Computed values

orthorhombic GaInN₄Sc₂ (Pmmm) / DSH / calculated widest band gap in the vicinity of the Fermi level 1.498 eV / calculated energy gap between occupied and unoccupied states 1.498 eV
Y6In3O2 (I4/mmm), (101) surface, 9.1 Å film / MACE-MPA-0 (machine-learned potential) / surface energy per unit area 0.74 J/m2
(100) orthorhombic CoCu₂Ni₃ surface (Pmn2₁), 4.9 Å thin film / r2SCAN meta-GGA / surface energy per unit area 2.23 J/m2
tetragonal IrNi₂Rh (I4̄m2), Au_Rh center, 1/9 substitution / HSE06 hybrid DFT (remark: doubtful: it includes the strain energy of another functional's geometry) / substitutional energy 1.26 eV